Simulation summary

L12 AlCu₃ (Pm-3m) | PBEsol | crystallographic density Dx: 7.514 g/cm3 | mean nearest-neighbor separation: 2.571 Å | a-axis lattice constant: 3.636 Å | average distance between Cu and its 12 nearest neighbours: 2.571 Å | average distance between Al and its 12 nearest neighbours: 2.571 Å
TaMo (Pm-3m) | PBEsol | crystallographic density Dx: 14.07 g/cm3 | mean nearest-neighbor separation: 2.769 Å | a-axis lattice constant: 3.197 Å | Ta-site bond length averaged over the 8 nearest neighbours: 2.769 Å